DFT results

| compound | space group | case | functional | remark | result |
|---|---|---|---|---|---|
| MgMnZn6 | Amm2 | (010) surface, 12.4 Å film | BEEF-vdW | - | work function 4.1 eV |
| ScNiSi3 | Cmmm | Sc(i) (q = 0), supercell size: 50 atoms | GAM | - | density of states within about 0.4 eV of the Fermi level 0.235 states/eV per atom |
| CaCu5-type SrPt5 | - | V(Pt) (q = 0) (8-fold site), 36-site supercell, μ_Sr at the Sr-rich limit | PET-OMAD-S (machine-learned potential) | - | formation energy 1.5 eV |
| TaVW4Mo2 | P-4m2 | Nb(Ta), 1/4 substitution | DFT (PBEsol) | - | density of states within about 0.4 eV of the Fermi level 0.460 states/eV per atom |
| ordered Rb1.5K0.5AgSb | Pm | - | HSE06 hybrid DFT | - | calculated widest gap near the Fermi level 1.690 eV; calculated gap between filled and empty levels 1.690 eV |
| Na5HCl4 (11-20) surface | R-3m | 7.8 Å thick film | HSEsol | - | electron affinity 1.5 eV |
| ordered Hf0.6Ti0.4C | C2/m | Ag(Ti), 1/6 substitution | DFT (PBEsol) | - | density of states within about 0.4 eV of the Fermi level 0.259 states/eV per atom |
| Li2TlAsS4 | I-42m | - | PET-MAD-S 1.6 (machine-learned potential) | - | bulk modulus 31 GPa |
| Au6AgBi5In4 | Fmmm | - | r2SCAN meta-GGA | - | density of states within about 0.4 eV of the Fermi level 0.358 states/eV per atom |
| Pb6Sn6S8TeSe3 | Cm | - | DFT (PBEsol) | - | density 6.886 g/cm³; mean distance to the nearest neighbour 2.911 Å; lattice constant a 41.60 Å; lattice constant b 4.186 Å; lattice constant c 7.244 Å; β of the conventional cell 99.94 ° |
| ZrCd | P4/nmm | - | MS-B86bl | - | density of states within about 0.4 eV of the Fermi level 0.707 states/eV per atom |
| Co | Fm-3m | Hf substituting for Co, 1 in 27 | r2SCAN meta-GGA | doubtful | substitution energy 0.4 eV |
| TaRhSi | Pnma | Ag(Rh), 25% Ag doping | DFT-LDA | - | density of states within about 0.4 eV of the Fermi level 0.462 states/eV per atom |
| NaH3ZnO3 (110) surface | P42bc | 7.6 Å thick film | PBEsol+D3(BJ) | doubtful: it includes the strain energy of another functional's geometry | surface energy 0.9 J/m2 |
| Tl2O | R-3m | nanosheet, 1-layer | r2SCAN+rVV10 | - | hole mass (harmonic mean over directions) 0.264 m_e |
| TaNb6C3N4 | Cm | Cl(N) (site 4 of 4), 1/12 substitution | vdW-DF-cx | - | density of states within about 0.4 eV of the Fermi level 0.435 states/eV per atom |
| Pd5Au2Cu | Pbam | V(Cu) (q = 0), supercell size: 32 atoms | HSE06 hybrid DFT | - | density of states within about 0.4 eV of the Fermi level 0.586 states/eV per atom |
| YRh2Sn | P63/mmc | - | r2SCAN meta-GGA | - | density of states within about 0.2 eV of the Fermi level 0.668 states/eV per atom |
| Rb2SiH5F | I4mm | V(F) (q = 0), 36-atom cell, μ_i = μ_i(pure element) | SOGGA | - | formation energy 5.8 eV |
| Cu5GaAl2 (100) surface | I4/mmm | 10.5 Å thick film | r2SCAN+SOC | - | work function 4.8 eV |
| YScPt4Al2 | P-6m2 | - | AM05 | - | density of states within about 0.4 eV of the Fermi level 0.499 states/eV per atom |
| BaO8Cl2 | Fddd | F(O) (2-fold site), 1/32 substitution | r2SCAN-L | - | net spin moment of the cell 1 μB; largest spin moment on one atom 0.292 μB |
| Ba2Au5Ga (100) surface | I4mm | 16.3 Å thick film | r2SCAN meta-GGA | doubtful | density of states within about 0.2 eV of the Fermi level 0.326 states/eV per atom |
| Zr4TaN4 (001) surface | I4/m | 4.6 Å thick film | r2SCAN meta-GGA | - | density of states within about 0.2 eV of the Fermi level 0.440 states/eV per atom |
| Ta3W3Mo | R3m | Re(Mo), 1/4 substitution | HSEsol | - | density of states within about 0.4 eV of the Fermi level 0.475 states/eV per atom |
| HfZr4C4N | I4/mmm | (110) surface, 9.3 Å film | r2SCAN+D3(BJ)+SOC | doubtful: it includes the strain energy of another functional's geometry | surface energy 2.0 J/m2 |
| Hf2CuSi4 (001) surface | Cmcm | 7.3 Å thick film | r2SCAN meta-GGA | - | calculated band gap 0.0 eV |
| Y4InSnC2 | P-6m2 | - | DFT (PBEsol) | - | bulk modulus 77 GPa |
| AuAl8 (001) surface | I4/mmm | 4.0 Å thick film | DFT (PBEsol) | - | surface energy 1.1 J/m2 |
| PbO2 (100) surface | Pnma | 16.3 Å thick film | HSE06 hybrid DFT | - | calculated smallest direct gap 0.855 eV |
| scheelite-type YVO4 | - | Hf(V), 1/4 substitution | r2SCAN meta-GGA | - | lattice constant a 5.117 Å; lattice constant c 11.11 Å; mean distance from the doped site to its 4 nearest neighbours 1.966 Å; change in volume per atom 2.741 % |
| Sc2InN3 | P4/nmm | - | PET-OMat-S (machine-learned potential) | - | volume 12 Å³/atom |